First-principles data

β-Si$_3$N$_4$(0001) surface terminated with 6.0 NH$_2$ and 6.0 NH per nm², band of the N-H stretch of hydrogen-bonded NH2 bonded to Hf and Si (one mode per cell) at the reacting site after the step N-H* + HfBr4 → N-HfBr3* + HBr, cell area 1.5 nm² | r2SCAN+rVV10 (remark: not checked against measurements; the product may have lower forms) | per-cell infrared absorption intensity for light polarized normal to the surface 13 km/mol
α-cristobalite SiO2(101) with 4.9 single silanols per nm², band of the Si-O stretch of OH bonded to Si (mixed with the wag of SiH2 bonded to N and O; the lower in wavenumber of 2 such; 2 modes per cell) at the reacting site after the step O-SiMe3* + SiH2(NEt2)2 → O-SiH2(NEt2)* + SiMe3(NEt2) (earlier: SiMe3(NMe2) binds at O-H and loses NMe2 as HNMe2), 1.6 nm² cell | PBEsol (remark: not checked against measurements; the product may have lower forms) | per-cell infrared absorption intensity for light polarized normal to the surface 73 km/mol
clean alpha-Al$_2$O$_3$ (0001), band of the antisymmetric C-H stretch of CH3 bonded to Si (5 modes per cell) at the reacting site after the step SiMe3Cl → SiMe3* + Cl*, cell area 1.4 nm² | PBEsol (remark: not checked against measurements; other bonds also changed, which the equation doesn't show; the product may have lower forms) | per-cell infrared absorption intensity for light polarized normal to the surface 6.5 km/mol
clean Si(111)-2×2 with adatoms, band of the bend of SiH bonded to two Cl and Si (the higher in wavenumber of 2 such; one mode per cell) at the reacting site after the step SiH2Cl2(g) → SiHCl2* + H* (at an adatom and the nearest rest atom (bare Si and bare Si)), cell area 1.5 nm² | PBEsol (remark: not checked against measurements; the product may have lower forms; rough, from few k-points) | in-plane IR intensity per cell (x + y) 55 km/mol
bare Ru(0001), band of the C-O stretch of O bonded to C and Ru (the higher in wavenumber of 2 such; one mode per cell) at the reacting site before the step W(CO)5* → W(CO)4* + CO* (earlier: W(CO)6 dissociates at its bond to CO), 1.0 nm² cell | r2SCAN+rVV10 (remark: not checked against measurements) | per-cell infrared absorption intensity for light polarized normal to the surface 1.6 km/mol
otherwise H-covered 3C-SiC(001)-2×1, band of the Si-H stretch of SiH bonded to two C and Si (one mode per cell) beside the reacting site before the step C2H2(g) → C2H2* (at the two atoms of one dimer (bare Si and bare Si)), cell area 1.5 nm² | rev-vdW-DF2 (remark: not checked against measurements) | per-cell infrared absorption intensity for light polarized normal to the surface 6.8 km/mol
clean GaN(0001)-2×2 with Ga adatoms, band of the symmetric stretch of H bonded to two Ga (mixed with the antisymmetric stretch of H bonded to two Ga; one mode per cell) at the reacting site after the step H2(g) → H* + H* (at an adatom and the nearest rest atom (bare Ga and bare Ga)), cell area 1.0 nm² | r2SCAN+rVV10 (remark: not checked against measurements; the product may have lower forms) | per-cell infrared absorption intensity for light polarized normal to the surface 0.8 km/mol
bare Cu(111), band of the bend of NH bonded to C and two Cu (the highest in wavenumber of 4 such; one mode per cell) at the reacting site after the step aniline → NHPh* + H* (aniline dissociates at a bond to H), 0.9 nm² cell | rev-vdW-DF2 (remark: not checked against measurements; the product may have lower forms) | per-cell infrared absorption intensity for light polarized normal to the surface 7.9 km/mol
Si0.5Ge0.5(100)-(2×1), with one H on each dimer atom, band of the bend of SiH bonded to two Ge and Si (2 modes per cell) at the reacting site before the step Si-H* + MoO2Cl2 → Si-MoO2Cl* + HCl, 1.2 nm² cell | PBEsol (remark: not checked against measurements; one random arrangement of the alloy) | per-cell infrared absorption intensity for light polarized normal to the surface 0.2 km/mol
clean Mo(110), band of the N-C stretch of CH3 bonded to N (one mode per cell) at the reacting site after the step NMe2* → NMe* + CH3* (earlier: NMe2 is adsorbed alone), cell area 1.1 nm² | r2SCAN+rVV10 (remark: not checked against measurements; the product may have lower forms) | per-cell infrared absorption intensity for light polarized normal to the surface 14 km/mol
a-InGaZnO$_4$ terminated by OH at an areal density of 6.9 nm⁻², band of the rock of CH3 bonded to Al (2 modes per cell) at the reacting site after the step O-H* + O-AlMe2* → (O)2AlMe* + CH4 (earlier: AlMe3 monomer binds at O-H and loses Me as CH4), cell area 1.2 nm² | PBEsol (remark: not checked against measurements; one small patch, and a learned potential made the glass; another conformer than in r2SCAN+rVV10; the product may have lower forms; rough, from few k-points) | in-plane IR intensity per cell (x + y) 250 km/mol
aminated monoclinic HfO$_2$(001) with 3.8 bridging NH$_2$ and 3.8 bridging OH per square nanometre, band of the wag of NH2 bonded to two Hf (2 modes per cell) at the reacting site after the step N-H* + HfCl4 → N-HfCl3* + HCl, cell area 1.1 nm² | rev-vdW-DF2 (remark: not checked against measurements; the product may have lower forms) | per-cell infrared absorption intensity for light polarized normal to the surface 11 km/mol
bare MgO(100), band of the symmetric C-H stretch of CH3 bonded to Mg and Si (one mode per cell) at the reacting site after the step SiMe3(NMe2) → SiMe3* + NMe2*, 1.4 nm² cell | rev-vdW-DF2 (remark: not checked against measurements; the product may have lower forms) | per-cell infrared absorption intensity for light polarized normal to the surface 0.5 km/mol
diamond(111), with one H on each top C atom, band of the torsion of CH3 bonded to N (the higher in wavenumber of 2 such; 3 modes per cell) at the reacting site after the step C-H* + Hf(NMe2)4 → C-Hf(NMe2)3* + HNMe2, 0.9 nm² cell | rev-vdW-DF2 (remark: not checked against measurements; the product may have lower forms) | per-cell infrared absorption intensity for light polarized normal to the surface 6.4 km/mol
clean 2×1-reconstructed Si$_{0.75}$Ge$_{0.25}$(001) surface, band of the wag of SiH2 bonded to two Si (mixed with the twist of SiH2 bonded to two Si; one mode per cell) at the reacting site after the step Si2H6(g) → Si2H5* + H* (at the two atoms of one dimer (bare Si and bare Si)), cell area 2.4 nm² | rev-vdW-DF2 (remark: not checked against measurements; the product may have lower forms) | per-cell infrared absorption intensity for light polarized normal to the surface 2.0 km/mol
bare W(110), band of the C-O stretch of O bonded to C and two W (the lower in wavenumber of 2 such; one mode per cell) at the reacting site after the step Mo(CO)6 → Mo(CO)5* + CO*, 1.1 nm² cell | r2SCAN+rVV10 (remark: not checked against measurements; the product may have lower forms) | per-cell infrared absorption intensity for light polarized normal to the surface 0.8 km/mol